First-principles data

At the DFT (r2SCAN) level, hexagonal Zr₃Cu₄Si₂ (P6̄2m) shows a spin polarisation of the current, negative for the minority spin of 0.00 %, a lowest plasma frequency of any direction of 2.03 eV, a highest plasma frequency of any direction of 2.30 eV, a resistivity times mean free path of 31.1 10⁻¹⁶ Ω m², a resistivity times mean free path, along the best axis of 29.5 10⁻¹⁶ Ω m² and a resistivity times mean free path, along the worst axis of 32.0 10⁻¹⁶ Ω m².

According to DFT (r2SCAN), Hf5BN4 (R-3m) has a resistivity at 300 K of 27.8 μΩ cm.